Calculated properties

PBEsol on HSE06 geometries predicts that Na on Sr's site next to Sc on Ti's site in tetragonal SrTiO3 (I4/mcm) (charge -1, spin 1/2, about C1 symmetry, nucleus: O with 2 Ti at 2.05 to 2.07 Å, 1 Na at 2.74 Å and 2 Sr at 2.74 to 2.81 Å, with the most spin) (remark: this charge is never the stable one; some of the distortion may be the host's own) has an isotropic ¹⁷O hyperfine constant A$_{iso}$ of -17.9 MHz, an A$_{dip}$(¹⁷O) (A∥ = A$_{iso}$ + 2A_dip) of -66.9 MHz, a C$_{Q}$(¹⁷O) of -6.61 MHz and a spin-up minus spin-down electron count in the atom's Voronoi cell of 0.453 electrons.
binary-encounter-Bethe (BEB) theory on G0W0 levels//ωB97X-D3(BJ) predicts that gaseous Zn(OSiMe3)2 (name: bis(trimethylsiloxo)zinc) (remark: not checked against measurements) has a ⟨σ$_{ion}$ v⟩ for Maxwellian electrons at kT_e = 2 eV of 5.4e-16 m³/s, a ⟨σ$_{ion}$ v⟩ for Maxwellian electrons at kT_e = 3 eV of 5.1e-15 m³/s, a ⟨σ$_{ion}$ v⟩ for Maxwellian electrons at kT_e = 5 eV of 3.7e-14 m³/s and a ⟨σ$_{ion}$ v⟩ for Maxwellian electrons at kT_e = 10 eV of 2.1e-13 m³/s.
HSE06 predicts that B on Mg's site next to Ti on Mg's site in MgO (Fm-3m) (in its lowest form at each charge) (remark: the supercell may bias an open shell's anisotropy; not checked against measurements) has a min. slope of formation energy vs. (001) biaxial tensile strain across orientational variants of the defect, q = +2, E$_{F}$ = VBM of -102 meV/%, a (dE_f/dε_∥)_max over orientations, (001) biaxial strain, tension positive, q = +2, E$_{F}$ = E$_{VBM}$ of -57 meV/%, a strain sensitivity of the defect formation energy under [110] uniaxial tensile stress, signed minimum over orientations (q = +2, Fermi level at VBM) of -71 meV/% and a maximum strain derivative of the defect formation energy over orientations, uniaxial tension along [110], charge state +2, Fermi level at the VBM of -6 meV/%.
r²SCAN predicts that a defect pair of Ga-site In and Ga-site Li ($\mathrm{In_{Ga}}$–$\mathrm{Li_{Ga}}$) in hexagonal GaN (charge -2, Cs symmetry, local vibrational mode: the highest of 9, mostly of atoms other than the defect's Li) (remark: may lie within the host's longitudinal optical band) has a harmonic ¹⁴N → ¹⁵N isotope shift for an N atom 1.99 Å from the defect Li atom of -10.6 cm^-1.
HSE06 predicts that La-site C ($\mathrm{C_{La}}$) in A-type La$_{2}$O$_{3}$ (net spin 2 μB at charge -3 and 1 μB at charge -4) (remark: the same atoms are lower as another defect; the host also self-traps holes; such energies were too low in their lab check) has an E$_{em}$^vert (h⁺ capture, initial q = -4) of 3.23 eV.
r2SCAN+rVV10 predicts that the band of the C-C stretch of CH bonded to two C and Hf (mixed with the bend of CH bonded to two C and Hf; the 2nd highest in wavenumber of 3 such; 6 modes per cell) at the reacting site after the step O-H* + Hf(MeCp)2Me(OMe) → O-Hf(MeCp)2Me* + MeOH on α-cristobalite SiO2(101) with 4.9 single silanols per nm² (1.6 nm² cell) (remark: such values missed their lab check in r2SCAN+rVV10; the product may have lower forms) has a minimum harmonic wavenumber among the band's modes of 1374 cm^-1 and an upper end of the band's harmonic frequency range of 1451 cm^-1.
r²SCAN gives Y diffusion via vacancies in TiSi$_{2}$ (Fddd) (on Ti's site, paired with a vacancy of Ti, axes a < b < c, rich limits set by the pure elements or spontaneous vacancies, ignoring other compounds) (remark: this method missed its lab check; an upper bound; diffusion in real samples may be far faster) an E$_{a}$ for diffusion, equilibrium c$_{v}$, Ti-rich of 7.51 eV and an E$_{a}$ for diffusion, equilibrium c$_{v}$, Si-rich of 5.92 eV.
r²SCAN predicts that Al-site Re ($\mathrm{Re_{Al}}$) in α-Al$_{2}$O$_{3}$ (net spin 0 μB at charge +4 and 1 μB at charge +3) (remark: an unsure charge correction) has an offset ΔQ of the potential energy curve minima for charge states +4 and +3 of 1.11 amu^½ Å and a largest single-atom relaxation between charge states +4 and +3 of 0.10 Å.
r2SCAN on HSE06 geometries predicts that a defect pair of Hf-site Y and an O-site vacancy ($\mathrm{Y_{Hf}}$–$\mathrm{V_{O}}$) in polar orthorhombic HfO$_{2}$ (Pca2$_{1}$) (charge +2, spin 1/2, on the O site with 3 Hf at a mean 2.10 Å, about C1 symmetry, nucleus: O with 2 Hf at 2.11 to 2.13 Å, 1 O at 2.30 Å and 1 Y at 2.34 Å, with the most spin) (remark: the electron may be partly the host's own) has a C$_{Q}$(¹⁷O) of -8.34 MHz and a spin-up minus spin-down electron count in the atom's Voronoi cell of 0.522 electrons.
HSE06+D3(BJ) predicts that an O vacancy with added 2 H near the interface of amorphous Al2O3 on monolayer MoS2 (1.5 Å into the amorphous Al2O3 from interface 1) (remark: one site in one model; includes a wider rearrangement of the stack; a lower structure may be missing; the passivant doesn't stay bonded at the defect; an unsure charge correction; not checked against measurements) has a passivation energy with atoms taken from or released to H$_{2}$ molecules, E$_{F}$ at mid-gap of 1L MoS$_{2}$ (negative exothermic) of -1.41 eV.
r2SCAN molecular dynamics predicts that one impact of a neutral 25 eV Xe atom on Si(100)-(2×1), with one Br on each dimer atom (incident along the normal, on a line that passes 0.93 Å from Br 2.1 Å above the top and 0.70 Å from Si at the top, slab at 0 K, depths below the host's highest atom, negative above it) (remark: one trajectory, not a mean) has a distance of the incident particle from the nearest target atom 1.3 fs into the simulation of 4.23 Å, a distance of the incident particle from the nearest target atom 11.6 fs into the simulation of 3.62 Å, a distance of the incident particle from the nearest target atom 22.3 fs into the simulation of 3.00 Å, a distance of the incident particle from the nearest target atom 33.3 fs into the simulation of 2.43 Å, a distance of the incident particle from the nearest target atom 45.7 fs into the simulation of 2.06 Å and a distance of the incident particle from the nearest target atom 48.7 fs into the simulation of 2.06 Å.
RPBE on rescaled r2SCAN geometries gives cleavage along a (0001) plane doped with Hf at Ru sites in Ru (P6$_{3}$/mmc) (3.95 Hf per nm² or 1 per 4 primitive cells of the plane, neutral cell, cut between atomic planes 2.13 Å apart) (remark: not checked against measurements) a change in work of separation per Hf solute atom vs. the undoped crystal, without surface relaxation of -0.47 eV, an ideal cleavage strength (rigid separation, estimated at the opening where the r2SCAN stress peaks) of 31.9 GPa and a relative change in maximum cleavage stress with respect to the pristine crystal, estimated at the separation where the r²SCAN traction peaks of -8.5 %.
PBEsol on r2SCAN geometries gives interstitial Cl (2.3 Å into the monoclinic ZrO2(010) from the electrode's outer plane; nearest its centre are Cl at 0.0 Å, O at 2.4 Å and Ti at 2.5 Å) in a stack of m-phase ZrO$_{2}$(010) film between TiN(001) contacts with 5.5 added oxygen atoms per square nanometer (remark: atoms' shifts narrowly missed their lab check; one small model of the interface) a defect-induced initial-state Zr 3d core-level shift for one atom 3.3 Å from the defect center of -0.12 eV, a change in O 1s binding energy on introducing the defect (initial-state model, single atom, lower in value of 2 kinds of site 3.4 Å from the defect centre) of -0.12 eV, an initial-state O 1s core-electron binding energy shift (ΔCEBE) induced by the defect on one atom lying 3.4 Å from its centre, the higher in value of 2 classes at that radius of -0.04 eV and a defect-induced initial-state O 1s core-level shift for one atom 3.5 Å from the defect center of 0.01 eV.
r2SCAN on HSE06 geometries gives a defect pair of Al-site Be and N-site S ($\mathrm{Be_{Al}}$–$\mathrm{S_{N}}$) in wurtzite AlN (charge +1, spin 1/2, about Cs symmetry, nucleus: Al with 4 N at 1.89 to 1.90 Å, 1.9 Å from the atom with the most spin) a quadrupole coupling constant C$_{Q}$(²⁷Al) of 3.15 MHz and a spin-up minus spin-down electron count in the atom's Voronoi cell of -0.005 electrons.
LAK on r2SCAN geometries gives an O atom (bonded to 2 In and 1 Zn at 1.94 to 2.31 Å) in amorphous In-Zn oxide (In:Zn = 2:1) (defect-free, quenched sample 3) (remark: such values missed their lab check; a learned potential made the glass) a nuclear quadrupole coupling constant C_Q of ¹⁷O of 4.49 MHz.
r2SCAN+rVV10 with HSE06 band edges predicts that Hf-site Ag ($\mathrm{Ag_{Hf}}$) in 1T-HfS$_{2}$ (P$\bar{3}$m1) (with the pure elements as reservoirs) (remark: not checked against measurements) has an E$_{form}$ (E$_{F}$ at midgap) of 6.84 eV and a thermodynamically stable charge state at E$_{F}$ = E$_{VBM}$ + E$_{g}$/2 of -1 e.
RPBE predicts that diffusion of the Si vacancy along the (112)[1-10] symmetric tilt grain boundary in C11b MoSi2 (remark: not checked against measurements) has a diffusion barrier along [1$\bar{1}$0] of 1.09 eV, a diffusion barrier along [11$\bar{1}$] of 1.20 eV, an excess migration barrier over bulk for the easiest direction of 0.56 eV and a migration barrier in the easiest direction minus the bulk's, plus the segregation energy of -0.77 eV.
HSE06 on r2SCAN geometries predicts that an In atom (bonded to 5 O; 2.77 Å from the defect) at interstitial H (charge +1; as a hydroxyl; nearest metals In at 2.6 Å, In at 2.8 Å, In at 2.9 Å, In at 2.9 Å and In at 3.1 Å) in a-In-Zn-O (cation ratio In:Zn = 5:1) (remark: such values missed their lab check, which had only other elements; a learned potential made the glass) has a C_Q(¹¹⁵In) of 334 MHz.
harmonic transition-state theory on optB88-vdW//rev-vdW-DF2 predicts that adsorbed AlH$_{3}$Cl → adsorbed AlH$_{2}$Cl + adsorbed H on η2-CuAl(001) with Al/Cu termination, lattice axes labelled so that b < c < a (remark: the same calculation in rev-vdW-DF2 missed its lab check on barriers) has a log10(k$_{f}$/s⁻¹) at 200 °C of 8.4, a log10(k$_{f}$/s⁻¹) at 300 °C of 9.1, a log10(k$_{f}$/s⁻¹) at 400 °C of 9.7 and a log10 of the reverse rate coefficient in s⁻¹ per surface site at 300 °C, for unit coverages of the reacting species of 10.3.
r²SCAN predicts that a Ga vacancy near the interface of amorphous Al2O3 on β-Ga2O3(-201) (2.3 Å into the β-Ga2O3 from interface 1) (remark: one site in one model; the same calculation in HSE06 missed its lab check) has a (-1/-2) charge transition level above the VBM of β-Ga$_{2}$O$_{3}$ of 1.11 eV and a (-2/-3) charge transition level above the VBM of β-Ga$_{2}$O$_{3}$ of 1.37 eV.
TASK predicts that substitutional N on an O site with added H near the amorphous Al$_{2}$O$_{3}$/amorphous In$_{3}$GaZn$_{2}$O$_{8}$ interface (0.1 Å into the amorphous In3GaZn2O8 from interface 1) (remark: one site in one model; one charge is only metastable; the glass itself may hold the carrier; the passivant doesn't stay bonded at the defect; includes a wider rearrangement of the stack; an unsure charge correction; its depth differs with its charge; the same calculation in HSE06 missed its lab check) has a (+6/+5) charge transition level above the VBM of amorphous In$_{3}$GaZn$_{2}$O$_{8}$ of -0.32 eV.
r²SCAN gives an H atom (neighbours Ga at 1.57 Å (which has 3 O), In at 2.17 Å (5 O); nearest O at 2.54 and 2.72 Å) at an O vacancy with one H 3.6 Å away (charge 0; as H on metal; the missing O was bonded to 1 In, 2 Ga and 1 Zn; the metals nearest to the vacant site are Ga at 1.8 Å, Zn at 2.7 Å, Ga at 3.0 Å, Ga at 3.4 Å and Ga at 3.7 Å) in low-density amorphous InGaZnO$_{4}$ (4.75 g/cm³) (remark: not checked against measurements; a learned potential made the glass; this form is never the stable one in HSE06) a ¹H Fermi contact hyperfine coupling of 9.9 MHz, a principal hyperfine parameter A$_{ii}$ of ¹H (smallest in magnitude) of 8.6 MHz, a ¹H hyperfine interaction along the principal axis of second-strongest coupling of 9.0 MHz and a ¹H hyperfine interaction along the principal axis of strongest coupling of 12.2 MHz.
PBEsol ΔSCF on r2SCAN+rVV10 geometries gives a surface O atom (bonded to H and Cu, and to Si of the adsorbate; donating an H bond to O; 1.1 Å above the adsorbate-free surface's top heavy atom) beside reacted SiHMe3 (split into C3H9Si (on O) and OH (with O from the slab, with no bond to the surface)) on bare Cu$_{2}$O (111) substrate (coverage 0.81 per nm²) (remark: its lab check passed, but had no case like this; another termination may be more stable; the surface is metastable, as it has a lower form; includes a rearrangement of the slab; other products may be lower) an O 1s binding energy (referenced to the vacuum level of the adsorbate-free surface, calibrated to one measured line) of 537.92 eV and an E$_{B}$(O 1s) − E$_{B}$(substrate O 1s) of 1.91 eV.
r²SCAN gives a Zn atom (bonded to 4 O; 3.74 Å from the defect) at an O vacancy (charge +2; the missing O was bonded to 2 Ga and 1 Zn; nearest metals Ga at 2.7 Å, Ga at 3.2 Å, Ga at 3.3 Å, Zn at 3.4 Å and Ga at 3.5 Å) in a-Ga-Zn-O (cation ratio Ga:Zn = 1:1) (remark: not checked against measurements; a learned potential made the glass; includes a lasting rearrangement of the glass; without the cell's charged background, about 0.2 eV higher per unit of positive charge; with the core hole its sign may differ) an initial-state zinc 1s core-electron binding energy minus its mean value in the film without defects of -0.34 eV and an initial-state ΔBE(Zn 1s) vs. the same atom without the defect of -0.15 eV.